Computed values

With HSE06 hybrid DFT, we obtain for La2Se3 in R-3c a volume per atom of 33.5 Å³ per atom.